DFT results

We ran PET-OMat-S (machine-learned potential) on rhombohedral BaAl2HfO6 (R3, No. 146) and found that its elastic modulus C44 is 57.76 GPa, its ν_VRH is 0.251, its longitudinal acoustic velocity (polycrystalline average) is 6.146 km/s, its aggregate shear-wave velocity V_S is 3.544 km/s and its θ_D from elastic constants is 518.5 K.

When orthorhombic Fe2Co3Ni3 (Pmmm, No. 47) is calculated with EAM (force field), the arithmetic mean of the Voigt and Reuss shear moduli is 60.39 GPa and the isotropic Young's modulus in the Voigt–Reuss–Hill (VRH) scheme is 161.0 GPa.